Simulation summary

rutile TiO₂ supercell (8 formula units) containing 1 interstitial Li plus 1 In substituting for Ti, most stable ordering identified (P1), optimized at zero stress, undistorted rutile axes labeled so that a ≤ b | LDA (remark: not checked against measurements; functionals disagree on how polar it is; undoped rutile TiO2 comes out much too soft; includes local shifts around the defects) | average polar displacement of Ti along a: 0.008 Å | mean Ti polar displacement along the b axis: 0.018 Å | mean Ti polar displacement ⟨uc⟩: 0.006 Å
Si(100)-(2×1):H with one H per dimer atom, reaction Si-H* + MoOF4 → Si-F* + MoHOF3, 1.18 nm² supercell, gas pressure 10 Pa | transition-state theory on rev-vdW-DF2//r2SCAN+rVV10 (remark: this method missed its lab check on sticking probabilities) | log10 of the rate constant of the reverse reaction in s⁻¹ at 250 °C: 6.8 | log10 of the reactive uptake coefficient at 250 °C: -8.5